{"compound": "Ti2NbGaH", "space_group": "P4/mmm, #123", "method": "DFT (PBEsol)", "shear modulus of elasticity [GPa]": 61, "Young modulus [GPa]": 161}
{"compound": "Cu2SiSe3", "space_group": "Imm2", "method": "r²SCAN+rVV10", "shear modulus of elasticity [GPa]": 30, "Young modulus [GPa]": 80}
{"compound": "RuRh3In4", "space_group": "P4/mmm, #123", "method": "r²SCAN+rVV10", "shear modulus of elasticity [GPa]": 84, "Young modulus [GPa]": 219}
{"compound": "Cs2Rb8Cr11Te16", "space_group": "Cm", "method": "DFT (r2SCAN)", "shear modulus of elasticity [GPa]": 7, "Young modulus [GPa]": 18}
{"compound": "Li3ScMo2Ir6", "space_group": "Immm", "method": "r²SCAN+rVV10", "shear modulus of elasticity [GPa]": 100, "Young modulus [GPa]": 260}
{"compound": "Os15PdSi16", "space_group": "R3, #146", "method": "DFT (r2SCAN)", "shear modulus of elasticity [GPa]": 73, "Young modulus [GPa]": 195}
{"compound": "V2B2N2(BF4)F3", "space_group": "P-6c2, #188", "method": "r²SCAN+U+rVV10", "shear modulus of elasticity [GPa]": 24, "Young modulus [GPa]": 60}
{"compound": "LiSr2UO4N", "space_group": "Cmme, #67", "method": "r²SCAN+U", "shear modulus of elasticity [GPa]": 18, "Young modulus [GPa]": 51}
{"compound": "Heusler ScAg2In", "method": "DFT (r2SCAN)", "shear modulus of elasticity [GPa]": 29, "Young modulus [GPa]": 78}
{"compound": "Hf3C2N", "space_group": "Immm, #71", "method": "DFT (r2SCAN)", "shear modulus of elasticity [GPa]": 207, "Young modulus [GPa]": 491}
{"compound": "W5Ir2B14", "space_group": "Cmcm", "method": "DFT (r2SCAN)", "shear modulus of elasticity [GPa]": 256, "Young modulus [GPa]": 606}
{"compound": "LiRh2Ga3", "space_group": "P-3m1, #164", "method": "DFT (PBEsol)", "shear modulus of elasticity [GPa]": 57, "Young modulus [GPa]": 151}
{"compound": "Zn2Pt3O8", "space_group": "R3m, #160", "method": "DFT (r2SCAN)", "shear modulus of elasticity [GPa]": 47, "Young modulus [GPa]": 119}
{"compound": "Tl4CaO3", "space_group": "R-3m, #166", "method": "DFT (r2SCAN)", "shear modulus of elasticity [GPa]": 14, "Young modulus [GPa]": 36}
{"compound": "Zr5Cu4", "space_group": "I4/mmm, #139", "method": "DFT (r2SCAN)", "shear modulus of elasticity [GPa]": 43, "Young modulus [GPa]": 115}
{"compound": "GaP", "method": "DFT (r2SCAN)", "shear modulus of elasticity [GPa]": 58, "Young modulus [GPa]": 142, "measured": "shear modulus 58 GPa (zincblende, isotropic polycrystal average), Young's modulus 142 GPa"}